Computed values

compound  space group  theory  result
Al6CoNi2  P-31m, trigonal  LDA  mean density of states in a window of roughly ±0.4 eV centred on EF 0.579 states/eV per atom
potarite (PdHg)  -  r2SCAN  computed band gap Eg 0.0 eV